[HSE] Pb2ScBiO6 (R-3), +0.75% uniaxial strain along [0001]: lattice constant a = 5.844 Å, lattice constant c = 14.36 Å, density = 8.966 g/cm³, mean distance to the nearest neighbour = 2.186 Å, shortest distance from Sc to its first shell of neighbours = 2.114 Å, longest distance from Sc to its first shell of neighbours = 2.114 Å